With r2SCAN molecular dynamics, we obtain for a recoiling Ga atom in gallium mononitride in P6_3mc (wurtzite phase, recoil atom with 4 N bonds, 192-atom simulation cell, 0 K, recoil direction [-0.52 1 -0.48 0.13] at 41° to a bonded neighbour, trajectory missing the Ga atom 3.2 Å ahead by 0.5 Å, one trajectory, 46.9 eV recoil) an instantaneous KE of the primary recoil (t = 652.46 fs) of 0.23 eV.

With harmonic transition-state theory on r2SCAN+rVV10//rev-vdW-DF2, we obtain for the reaction CH3OH* → CH2OH* + H* on Rh(100) (remark: the same calculation in rev-vdW-DF2 missed its lab check on barriers) a log10 of the forward rate constant in s⁻¹ at 200 °C of 8.6, a log10 of the forward rate constant in s⁻¹ at 300 °C of 9.1, a log10 of the forward rate constant in s⁻¹ at 400 °C of 9.5, a log10 k_b (s⁻¹ per site, unit coverages) at 300 °C of 5.9 and a log10 of the fraction of gas-phase collisions with the surface that lead to reaction at 300 °C of -0.2.

With ωB97M-V/SMD//B3LYP-D4, we obtain for the intermediate in the aqueous oxidation of the Ge-Ge bond of Ge(GeH3)(OH)2-GeH3 (a cluster model of germanium) by H2SO5 (3 further explicit waters, etchant at 1 mol/L, its parts already together, multistep oxidation; at this point: adduct) a Wiberg bond index of the Ge–Ge bond to the leaving group of 0.93, an IAO charge on the central Ge atom of 0.89 e and an IAO-derived partial atomic charge on the Ge being displaced of 0.28 e.

With HISS, we obtain for an H-decorated O vacancy near the Al2O3 interface on the As-terminated In0.5Ga0.5As(001) surface (depth 1.8 Å into a-Al2O3 above interface 1, the upper In0.5Ga0.5As(001) face with As termination) (remark: one site in one model; shallow levels aren't counted) an equilibrium charge state with E_F = E_VBM of In0.5Ga0.5As of 1 e and a stable charge state at the CBM of In0.5Ga0.5As of -1 e.

Calculations on the reaction SiH3CH3* → CH3* + SiH3* on Si-terminated CoSi2(111) precovered with 0.7 iPr-dad per nm² (1.49 nm² cell, iPr-dad: 1,4-diisopropyl-1,4-diazabutadiene) with rev-vdW-DF2 (remark: this method missed its lab check on clean surfaces' barriers; the clean surface's cell may differ in width) yield a coverage-induced shift of the transition-state energy from its clean-surface value, both relative to the gas phase of 0.12 eV.

With HISS, we obtain for Si dangling bond with two Si and one O back bonds near the Si(001)/HfSiO4 interface (0.6 Å into the Si from interface 2, the lower (001) face of Si against HfSiO4, total charge 0, reaction: Si-H + HF → Si-F + H2) (remark: one path at one site in one model; an end point may not be fully relaxed; the path dips below its start; not checked against measurements) an energy of reaction (final minus initial state) of -0.77 eV.

With a mean-field microkinetic model on RPBE//rev-vdW-DF2 (worse than guessing on published processes), we obtain for thermal ALD of Ru on Ru(10-11) from Ru(CH2CHCHCH2)(PhEt), then H2O (doses: 10 Pa for 2 s then 100 Pa for 10 s, with 5 s purges, PhEt: ethylbenzene) (remark: this model missed its lab check; the precursor already loosens a ligand as it lands; the model has no sink for the precursor's carbon, so any that stays limits growth) a minimum ALD-window substrate temperature (50–400 °C scanned) of 300 °C.

With r2SCAN ΔSCF on r2SCAN+rVV10 geometries, we obtain for an N atom (in C11H24N3Zr; bonded to H, 2 C and Zr) of reacted ZrCp(NMe2)3 (turned into C11H24N3Zr (with H from the slab, on O)) on (0001) face of beta-Si3N4 bearing 6.0 OH and 6.0 NH species per square nanometre (θ = 0.67 nm⁻²) (remark: its lab check passed, but had no case like this; the surface is metastable, as it has a lower form; other products may be lower) a binding energy E_b of the nitrogen 1s level with respect to the vacuum level of the surface without adsorbates (calibrated to one measured line) of 405.12 eV, a XPS chemical shift of N 1s from the substrate component of 2.29 eV, a N 1s initial-state shift vs. the substrate line of 1.46 eV and a ΔBE_final(N 1s) vs. substrate peak of 0.83 eV.

Calculations on N on As's site next to Si on Ga's site in zinc-blende GaAs in F-43m (charge 0, spin 1/2, about Cs symmetry, nucleus: Si with 1 N at 1.83 Å and 3 As at 2.45 to 2.46 Å, part of the defect and with the most spin) with HSE06 (remark: this charge is never the stable one; probably depends on the cell's size) yield a Voronoi spin population of the atom of 0.095 electrons, a s-orbital spin population in the atom's PAW sphere of 0.035 electrons, a local p-channel spin population (PAW-sphere projection) of 0.008 electrons and a N_d↑ − N_d↓ in the atom's PAW sphere of 0.004 electrons.

With rev-vdW-DF2, we obtain for Ni-terminated δ-Ni2Si(100) (axes b < a < c) precovered with 5.7 SiCl per nm² with adsorbed atomic Cl (in-plane cell area 1.05 nm²) (remark: the layer rearranges into a higher form than its reference, and a lower one may exist) a sum of net atomic Bader charges over the adsorbate of -0.58 e, an adsorption-induced work function change of 0.10 eV and a maximum harmonic vibrational wavenumber of the adsorbate of 246 cm-1.

With r2SCAN, we obtain for an O atom (bonded to 4 Zn; 2.80 Å from the defect) at an O vacancy holding one H (charge +1; as H on metal; the missing O was bonded to 1 In and 3 Zn; nearest metals Zn at 1.8 Å, Zn at 2.0 Å, In at 2.4 Å, Zn at 2.5 Å and Zn at 3.0 Å) in amorphous In-Zn mixed oxide with a molar In-to-Zn ratio of 1:3 (remark: not checked against measurements; a learned potential made the glass; without the cell's charged background, about 0.2 eV higher per unit of positive charge; with the core hole its sign may differ) an O 1s binding energy shift in the initial-state approximation, relative to the O mean in the pristine film of -0.18 eV and an initial-state oxygen 1s core-electron binding energy minus that of the same atom without the defect of 0.19 eV.

Calculations on a Ca-for-Ga substitution neighboring a Hf-for-Ga substitution in beta-gallia (charge +1, spin 1/2, on the Ga site with 6 O at a mean 2.00 Å and the Ga site with 6 O at a mean 2.00 Å, about C1 symmetry, nucleus: O with 3 Ga at 1.84 to 1.97 Å, 2.77 Å from the atom with the most spin) with PBEsol on HSE06 geometries yield an isotropic ¹⁷O HFCC of -11.9 MHz, an anisotropic ¹⁷O hyperfine coupling constant b (A∥ = a + 2b) of -18.8 MHz, an electric quadrupole interaction constant eQV_zz/h of O-17 of 3.13 MHz and a Voronoi spin population of the atom of 0.120 electrons.

Calculations on an ordered monolayer of the thiol C12H26S (R-SH → RS* + ½ H2, R = dodecyl) on clean RuAl(110) surface (3.19 molecules/nm², 2 per cell) with rev-vdW-DF2 (remark: this kind of calculation missed its lab check; r2SCAN+rVV10's magnetism here may be an artefact; such tilts were far too large) yield an average tail tilt angle from the surface normal of 55 degrees.

With r2SCAN, we obtain for cadmium(II) selenide in F-43m (fully relaxed (111)[11-2] shear deformation) (remark: not checked against measurements; another distortion may set in much earlier) an engineering shear strain γ_m corresponding to the stress maximum of 45.5 %.

With DD-PBE0 on HSE06 geometries, we obtain for an Ag-for-Zn substitution neighboring a S-for-O substitution in wurtzite zinc monoxide in P6_3mc (charge 0, spin 1/2, about C3v symmetry, nucleus: Ag with 3 O at 2.19 to 2.21 Å and 1 S at 2.32 Å, part of the defect and with the most spin) a Voronoi spin population of the atom of 0.350 electrons.

With r2SCAN molecular dynamics, we obtain for the recoil ejection of HfCl from the surface of aminated monoclinic HfO2(001), with 3.8 bridging NH2 and 3.8 bridging OH per nm², then modified (added HCl: 1.9 per nm²) (outward normal recoil on the HfCl moiety as a whole, bridging ligands shared with neighbours included, surface coordination 6 Hf-O/1 Cl-Hf, Hf 3.18 Å down from the highest atom, 1.06 nm² surface cell, 0 K) (remark: not checked against measurements; may be off, as the trajectory didn't conserve energy well) a residual outward E_trans of escaped HfCl(OH)3 (est., E_recoil = 25.11 eV) of 0.55 eV.

Calculations on non-polar orthorhombic (Pbcn) Hf0.5Zr0.5O2 with Se on 3.12% of the anion sites (fully relaxed, single Hf16Zr16O62Se2 SQS) with r2SCAN+rVV10 yield an average Bader charge of Hf of 2.72 e, an average Bader charge of Zr of 2.67 e, an average Bader charge of O of -1.36 e and an average Bader charge of Se of -1.06 e.

Calculations on dissolved Pt in Hf in P63/mmc with PBEsol on r2SCAN geometries (remark: the same calculation in r2SCAN missed its lab check on differences between solutes) yield an equilibrium E_a for diffusion via vacancies, from the ground-state site of 3.13 eV.

With harmonic transition-state theory on rev-vdW-DF2, we obtain for bond scission in SiHF2* yielding SiHF* + F* on Si-terminated HfSi(210) (axes chosen so that b < c < a) (remark: this method missed its lab check on barriers) a log10 of the forward rate constant in s⁻¹ at 200 °C of 10.3, a log10 of the forward rate constant in s⁻¹ at 300 °C of 10.7, a log10 of the forward rate constant in s⁻¹ at 400 °C of 11.0 and a log10 k_b (s⁻¹ per site, unit coverages) at 300 °C of 8.5.

With r2SCAN+rVV10, we obtain for the 6-cation-layer rutile (P42/mnm) TiO2(110) slab in vacuum (2×1, no adsorbates, 1 Ba_Ti + 1 V_O / 38 Å², dopants in the outermost cation layer) (remark: not checked against measurements) a ⟨ECoN⟩ of Ba of 7.0, a mean Ba bond distance of 2.634 Å, an average Bader charge of Ba of 1.60 e, a shortest Ba–V_O distance of 1.38 Å and an average change in the vectors between bonded atoms far from any dopant of 0.02 Å.

Calculations on the splitting of the Si–F bond in Si(SiH3)3–F (a cluster mimicking Si after halogen-based etching) by molecular water under aqueous conditions (no-adduct direct mechanism, +1 explicit H2O, neat water) with ωB97M-V/C-PCM//B3LYP-D4 (remark: this method missed its lab check) yield a Gibbs free energy of activation ΔG‡ at 25 °C for the greatest climb from the reactants or any previously reached minimum of 104.0 kJ mol⁻¹ and a lg(k/s⁻¹) per bond from Eyring theory in pure H2O at 25 °C of -5.4.

With CCSD(T)//PBE0-D3(BJ), we obtain for the gas-phase reaction SbH2Et → SbH3 + C2H4 (remark: not checked against measurements) an enthalpy of activation, ΔH‡, at T = 298 K for one step of 239.3 kJ mol⁻¹.

With r2SCAN + one-dimensional multiphonon theory with HSE06 coupling, we obtain for C on O's site next to F on O's site in alpha-quartz SiO2 in P3221 (net spin 1 μB at charge 0 and 0 μB at charge -1) (remark: such values missed their lab check badly, and real capture can be far faster) an electron capture cross section by direct multiphonon emission at 300 K for the defect in charge state 0 of 3.2e-21 cm².

Calculations on the reaction O-H* + W(NtBu)2(NMe2)2 → O-W(NtBu)2(NMe2)* + HNMe2 (first ligand exchange) on amorphous InGaZnO4 with a surface OH density of 6.9 nm⁻² (in-plane supercell area of 1.16 nm²) with HSE06-D3(BJ)//r2SCAN+rVV10 (remark: crowded by its periodic images; one patch of a glass that a learned potential made) yield a calculated thin-slab E_g at the TS including surface states of 2.05 eV.

With TASK, we obtain for an H atom in an interstitial position near the boundary between orthorhombic HfO2(100) and amorphous SiO2 (on the a-SiO2 side, 6.4 Å from interface 1, bonds: 1 O at charge +1, 1 Si at charge -1) (remark: one site in one model; a metastable level in HSE06; the H stays a proton, with its electrons on the stack's own atoms; its depth differs with its charge; the same calculation in HSE06 missed its lab check) a (0/-1) charge transition level above the VBM of orthorhombic HfO2 of 3.31 eV.

With RPBE//r2SCAN+rVV10, we obtain for the ligand transfer F* + SiCl(CH3)3 → Cl* + SiF(CH3)3, which hands Cl to a top Al atom (originally bonded to 5 F) on α-AlF3(01-12), five-coordinated site (surface area of 1.92 nm² per cell) (remark: not checked against measurements) a binding energy of the reactant on the surface before reaction (negative if bound) of -0.04 eV and a reaction energy with products still adsorbed, relative to the separated reactants of 0.23 eV.

Calculations on β-Ga2O3 (C2/m) with Y on 8.33% of the Ga sites (3.2×10²¹ cm⁻³) (periodic array of neutral dopants, site beside 6 O, at the undoped r2SCAN lattice, no spin-orbit coupling) with HSE06 on r2SCAN geometries (remark: not checked against measurements) yield an electron–dopant scattering potential (rms matrix element × cell volume) for states 0.87 Å⁻¹ apart and 1.74 eV from the band edge of 26 eV Å³.

With PBEsol on r2SCAN geometries, we obtain for interstitial H (3.0 Å into the electrode from the electrode's outer plane that the polarization points towards; nearest its centre are H at 0.0 Å, W at 1.8 Å and W at 1.9 Å) in a stack of orthorhombic Hf0.5Zr0.5O2 between W(001) electrodes (remark: atoms' shifts narrowly missed their lab check; one small model of the interface) a defect-induced W 4f BE shift in the initial-state approximation (one atom, 1.8 Å from the defect center) of 0.08 eV, a defect-induced W 4f XPS binding energy shift in the initial-state approximation, averaged over 3 atoms located 1.9 Å from the center of the defect of 0.09 eV, a defect-induced W 4f BE shift in the initial-state approximation (one atom, 2.8 Å from the defect center) of 0.04 eV, a defect-induced W 4f BE shift in the initial-state approximation (one atom, 2.9 Å from the defect center) of 0.04 eV, a defect-induced W 4f XPS binding energy shift in the initial-state approximation, averaged over 2 atoms located 3.0 Å from the center of the defect of 0.04 eV and a defect-induced W 4f BE shift in the initial-state approximation (one atom, 3.5 Å from the defect center) of 0.00 eV.

Calculations on the scission of the Si-N bond of Si(OH)3-NHSiH3 (a Si3N4 model cluster) by OH⁻ in aqueous solution (no further explicit waters, etchant at 1 mol/L, associative path) with r2SCAN-D4/SMD//B3LYP-D4 (remark: this method missed its lab check; with so few waters the separated reactants lie too high, so the etchant seems too reactive) yield a Gibbs free energy of the reactant complex relative to the separated reactants at 25 °C of -58.9 kJ mol⁻¹, a Gibbs free energy of the first transition state (Si-O bond formation) relative to the separated reactants at 25 °C of 0.3 kJ mol⁻¹, a ΔG of the adduct intermediate with respect to the separate reactants at 25 °C of -40.1 kJ mol⁻¹, a G(TS2) − G(separated reactants) for Si–N bond breaking with H transfer at 25 °C of 10.1 kJ mol⁻¹ and a product-complex free energy at 25 °C, referenced to the free reactants of -69.2 kJ mol⁻¹.

Calculations on Hg on Sn's site in rutile SnO2 in P42/mnm (charge +1, spin 1/2, about C2h symmetry) with PBEsol on HSE06 geometries yield a net unpaired spin on all mercury atoms combined of 0.17 electrons, a net unpaired spin on all oxygen atoms combined of 0.83 electrons and a net unpaired spin on all tin atoms combined of 0.00 electrons.

Calculations on the complex of ReHCl4 with SiHCl3 formed when ReCl5 and SiH2Cl2 exchange ligands in the gas phase (triplet electronic state) with r2SCAN-D4//ωB97X-D3(BJ) (remark: not checked against measurements; strong spin-orbit coupling is left out) yield a relative enthalpy ΔH at 298 K (isolated reactants taken as zero) of -30.2 kJ mol⁻¹.

With r2SCAN, we obtain for As on Si's site next to interstitial C in 4H-SiC in P63mc (4H polytype, charge 0, Cs symmetry, local vibrational mode: the 2nd highest of 2, mostly of atoms other than the defect's C, in a phonon gap) (remark: its lab check passed, but had no case like this) a wave number within the harmonic approximation of 717 cm-1.